Simulation summary

| Crystal | Case | Theory | Remark | Solute binding energy relative to a substitutional site in bulk CuAl₂, negative if bound [eV] |
|---|---|---|---|---|
| Cl substituting for Cu at the (101)[010] symmetric tilt grain boundary in θ-CuAl2 | substituting for Cu 1.8 Å from the boundary plane, one solute atom per 0.92 nm² | DFT-r2SCAN | not checked against measurements; a lower structure of the clean boundary exists; the solute relaxes over 1 Å off that site | -0.84 |